Simulation summary

Crystal; Space group; Case; Functional; Remark; Result
(110) face of zinc-blende ZnS covered with one H2S per outermost zinc atom, with one in three molecules dissociated into SH and H; -; "band of the S-H stretch of weakly hydrogen-bonded SH2 bonded to Zn (the 3rd highest in wavenumber of 3 such; 2 modes per cell) at the reacting site before the step S-H* + SiMe3(NMe2) → S-SiMe3* + HNMe2, computational cell 1.2 nm² in area"; rev-vdW-DF2; -; harmonic wavenumber (intensity-weighted mean) 2232 cm-1
adsorbed bismuth cluster of 4 atoms on clean TiC(100); -; unreacted with the surface; GGA-PBEsol; the same calculation in r2SCAN+rVV10 missed its lab check; energy of the heaped or upright form less the flat-lying form 1.22 eV
α-cristobalite SiO2(101) surface with 4.9 single silanol groups per nm²; -; band of the twist of SiH2 bonded to Cl and O (one mode per cell) at the reacting site after the step O-SiMe3* + SiH2Cl2 → O-SiH2Cl* + SiMe3Cl (earlier: SiMe3(NMe2) binds at O-H and loses NMe2 as HNMe2), computational cell 1.6 nm² in area; r2SCAN+rVV10; the product may have lower forms; share of the named motion in the band 59 %
HfH(NH2)F on Hf/N-terminated HfN(100); -; -; RPBE//rev-vdW-DF2; the same calculation in rev-vdW-DF2 missed its lab check; formation energy (against Hf(s), HF(g), NH3(g) and H2(g)) -2.99 eV
amorphous gallium-zinc oxide (1:1 Ga:Zn); -; "Ga atom (bonded to 4 O; 3.57 Å from the defect) at an O vacancy holding two H (charge +2; as one H on metal and a hydroxyl; the missing O was bonded to 2 Ga and 1 Zn; nearest metals Zn at 1.7 Å, Ga at 1.8 Å, Ga at 3.0 Å, Ga at 3.1 Å and Ga at 3.6 Å)"; HSE06 on r2SCAN geometries; "such values missed their lab check; a learned potential made the glass; includes a lasting rearrangement of the glass"; quadrupole coupling C_Q of ⁷¹Ga -19.3 MHz
cubic Y2O3; Ia-3; oxygen–yttrium divacancy (V_{O}–V_{Y}), charge -2, spin 1/2, on the Y site with 6 O at a mean 2.28 Å, about C1 symmetry, nucleus: O with 4 Y at 2.22 to 2.34 Å, 4.29 Å from the atom with the most spin; PBEsol on HSE06 geometries; -; "isotropic ¹⁷O hyperfine coupling a -10.9 MHz; axial ¹⁷O hyperfine coupling b (A∥ = a + 2b) -2.23 MHz; net spin on the atom (in its Voronoi cell) 0.046 electrons"
hexagonal La2O3; -; Ti-for-La substitution, μ_tot(q = +1) = 0 μB, μ_tot(q = 0) = 1 μB; HSE06 + one-dimensional multiphonon theory; "from an extrapolated curve; such values missed their lab check badly, and real capture can be far faster"; "direct multiphonon capture cross-section at 300 K (electron capture at charge +1) 1.1e-14 cm²; direct multiphonon capture cross-section at 150 K (electron capture at charge +1) 2.3e-14 cm²; direct multiphonon capture cross-section at 450 K (electron capture at charge +1) 7.2e-15 cm²; direct multiphonon capture coefficient at 300 K (electron capture at charge +1) 1.3e-07 cm³/s; activation energy of the capture cross-section near 300 K (electron capture at charge +1) -0.03 eV"
a-InGaZnO (In:Ga:Zn = 1:4:1); -; Ga atom (bonded to 4 O at 1.82 to 1.89 Å), quenched structure 5, no defects; LAK on r2SCAN geometries; "such values missed their lab check; a learned potential made the glass"; quadrupole coupling C_Q of ⁷¹Ga -15.0 MHz
zinc-blende CdTe; F-43m; Mo-for-Cd substitution, μ_tot(q = +2) = 2 μB, μ_tot(q = +1) = 3 μB; HISS; -; "mass-weighted displacement ΔQ between the charge states (+2/+1) 6.20 amu^½ Å; largest displacement of an atom between the charge states (+2/+1) 0.24 Å"
initially clean α-Al2O3(0001) after substitution of O by 2 F (7.3 nm⁻²); -; recoil ejection of AlF from the surface, AlF (bridging ligands included) kicked normal to and out of the surface, 2 Al-O, 3 Al-F and 1 F-Al bonds to the surface, Al lying 1.30 Å below the top atom, 1.37 nm² lateral cell, 0 K; r2SCAN molecular dynamics; "not checked against measurements; may be off, as the trajectory didn't conserve energy well"; outward kinetic energy left to the AlF3 once it has escaped (estimated after a recoil of 8.921 eV) 0.06 eV
the reaction (CH3)3CNH2* → (CH3)3CNH* + H* on Al-terminated Al3Ta(110) precovered with 17.2 Al per nm²; -; 1.4 nm² cell; rev-vdW-DF2; not checked against measurements; reaction energy (each species adsorbed separately) -0.41 eV
single W adatom on a single pseudomorphic layer of Ru on Pt(111); -; -; GGA-PBEsol; the added element's arrangement is assumed; "distance to the nearest Ru atom (at the easiest hop's saddle) 2.25 Å; height above the clean surface's outermost atom (at the easiest hop's saddle) 1.55 Å; Bader charge (at the easiest hop's saddle) 0.51 e; magnitude of its Hirshfeld spin moment (at the easiest hop's saddle) 0.00 μB"